| Compound | Symmetry | Case | Theory | Remark | Result |
|---|---|---|---|---|---|
| orthorhombic BeCd₃Se₂Te₂ | Pmm2 | - | revM11 | - | optical absorption threshold at 10 per micron 6.353 eV; power reflection coefficient at 589 nm 12.02 %; 589 nm refractive index 2.062; optical extinction coefficient at a wavelength of 589 nm 0.000; 193 nm refractive index 2.647; optical extinction coefficient at a wavelength of 193 nm 0.162 |
| monoclinic C₈H₂₀AsLiO₄ | C2/c | at p = 3 GPa | r2SCAN+D3(BJ) | doubtful: the result may have an error that comes from the set-up or the analysis | largest atomic spin magnetic moment 0.933 μ_B |
| trigonal Zr₃SSe₃Te₂ | P3m1 | - | r2SCAN-L | doubtful: it includes the strain energy of another functional's geometry | ΔEf -1.4 eV/atom |
| tetragonal NaLi₂MoO₄ | P-42₁m | - | LAK | doubtful: it includes the strain energy of another functional's geometry | ΔEf -1.8 eV/atom |
| orthorhombic PuCoC₂ | Amm2 | (001) plane strained biaxially by +1.5% | DFT (PBEsol) | - | a-axis length 3.612 Å; unit cell dimension b 4.555 Å; cell length c 5.788 Å; theoretical density 11.40 g/cm³; average nearest-neighbor distance 1.836 Å; min. Pu–1NN distance 2.610 Å |
| Ni3Cu2Zn3 | Immm | - | DFT (PBEsol) | - | V/N 12 Å^3/atom |
| tetragonal BeCdSnO₄ | I-4 | - | DFT (r2SCAN) | - | V/N 13 Å^3/atom |
| tetragonal HgWO₄ | I4₁/a | - | hybrid DFT (HSE06) | - | theoretical minimum direct band gap 3.519 eV |
| triclinic Mg₃ZnCd₂S₄Se₂ | P1 | - | DFT (r2SCAN) | - | hole conductivity effective mass (directional harmonic mean) 0.589 m_0 |
| trigonal CoPdAu₂In | P3m1 | uniaxial strain ε = -2% along [0001] | PET-OMat-S (machine-learned potential) | - | E_strained − E_unstrained 3.166 meV/atom; uniaxial stress (+ tensile, − compressive) -2.898 GPa |
| orthorhombic BaPbSn₂O₆ | Amm2 | (001) plane strained biaxially by +1% | DFT (PBEsol) | - | V/N 14 Å^3/atom |
| monoclinic Mg₃Hg₂ZnTe₆ | Cm | - | DFT (PBEsol) | - | hole conductivity effective mass (directional harmonic mean) 0.214 m_0 |